Computed values

Task: estimate the r²SCAN result for CaScRuO6 (space group P-31c).
Answer: one-dimensional rms displacement of Ca atoms at 0 K 0.050 Å, one-dimensional rms displacement of Sc atoms at 0 K 0.048 Å, one-dimensional rms displacement of Ru atoms at 0 K 0.035 Å and one-dimensional rms displacement of O atoms at 0 K 0.060 Å

Q: What does r²SCAN give for holmium oxide fluoride (space group R-3m)?
A: The vibrational contribution to the free energy at 50 K is 55 meV/atom, the vibrational contribution to the free energy at 100 K is 53 meV/atom, the vibrational contribution to the free energy at 200 K is 42 meV/atom, the vibrational contribution to the free energy at 298 K is 23 meV/atom, the vibrational contribution to the free energy at 600 K is -75 meV/atom and the vibrational contribution to the free energy at 1000 K is -261 meV/atom.